First-principles data

gaseous SH(NMe2)⁺, doublet, cation of: (dimethylamido)hydridosulfur by ωB97X-D3(BJ) => S–H interatomic distance (central atom to ligand) 1.345 angstrom, S–N interatomic distance 1.630 angstrom, H-S-N bond angle 97 degrees
gaseous SH(NMe2), name: (dimethylamido)hydridosulfur by ωB97X-D3(BJ) => S–H interatomic distance (central atom to ligand) 1.357 angstrom, S–N interatomic distance 1.686 angstrom, H-S-N bond angle 101 degrees